β-Si3N4(0001) with 6.0 NH2/nm² and 6.0 NH/nm², band of the bend of NH bonded to two Si (the 2nd highest in wavenumber of 3 such; one mode per cell) at the reacting site after the step N-H* + SiMe3Cl → N-SiMe2Cl* + CH4, in-plane cell area of 1.5 nm² by r²SCAN+rVV10 (remark: not checked against measurements; the product may have lower forms) -> infrared intensity I_⊥ (per cell, field perpendicular to the surface plane) 0.4 km/mol
α-cristobalite SiO2(101) with 4.9 single silanols per nm², band of the rock of CH3 bonded to N (mixed with the antisymmetric deformation of CH3 bonded to N; the 2nd highest in wavenumber of 4 such; one mode per cell) at the reacting site after the step O-H* + SiMe2(NMe2)2 → O-SiMe(NMe2)2* + CH4, 1.6 nm² cell by r²SCAN+rVV10 (remark: not checked against measurements; the product may have lower forms) -> infrared intensity I_⊥ (per cell, field perpendicular to the surface plane) 0.9 km/mol
clean Si(100)-p(2×2) with buckled dimers, band of the symmetric N-C stretch of CH3 bonded to N (mixed with the rock of CH3 bonded to N; the higher in wavenumber of 2 such; 2 modes per cell) at the reacting site after the step HfCp(NMe2)3 → Hf(C5H5)(NMe2)2* + NMe2*, in-plane cell area of 1.2 nm² by rev-vdW-DF2 (remark: not checked against measurements; the product may have lower forms) -> infrared intensity I_⊥ (per cell, field perpendicular to the surface plane) 34 km/mol
ruthenium(0001) carrying a quarter monolayer of oxygen in hcp hollows, (2×2), band of the O-C stretch of CH3 bonded to O (one mode per cell) at the reacting site after the step MeOH → OMe* + H* (MeOH dissociates at a bond to H), in-plane cell area of 1.0 nm² by r²SCAN+rVV10 (remark: not checked against measurements; the product may have lower forms) -> infrared intensity I_⊥ (per cell, field perpendicular to the surface plane) 62 km/mol
bare Mo(110), band of the C-O stretch of O bonded to C and two Mo (the lower in wavenumber of 2 such; one mode per cell) at the reacting site after the step CoCp(CO)2 → Co(C5H5)(CO)* + CO*, 1.1 nm² cell by rev-vdW-DF2 (remark: not checked against measurements; the product may have lower forms) -> infrared intensity I_⊥ (per cell, field perpendicular to the surface plane) 3.3 km/mol
hydroxylated (-111) face of monoclinic-phase HfO2 with singly coordinated OH at 2.3 nm⁻² and bridging OH at 2.3 nm⁻², band of the Hf-O stretch of O bonded to Hf and Si (the higher in wavenumber of 2 such; one mode per cell) at the reacting site after the step O-H* + SiH3(NSi2H6) → O-SiH3* + disilazane, in-plane cell area of 1.3 nm² by DFT (PBEsol) (remark: not checked against measurements; the product may have lower forms) -> infrared intensity I_⊥ (per cell, field perpendicular to the surface plane) 21 km/mol